Simulation summary

crystal & symmetry & case & method & V/N [Å³ per atom] \\
\hline
hexagonal Hf$_3$Ru$_3$GeSi$_2$ & P$\bar{6}$2m, #189 & - & DFT (r2SCAN) & 15.8 \\
orthorhombic AgPS & Pnma, #62 & - & PET-OMAD-S (machine-learned potential) & 20.1 \\
tetragonal SrCu$_2$O$_2$ & I4$_1$/amd, #141 & +1% biaxial strain in the (110) plane & PET-OMAD-S (machine-learned potential) & 14.3 \\
full-Heusler ZrRu$_2$Sn & - & - & DFT (PBEsol) & 16.3 \\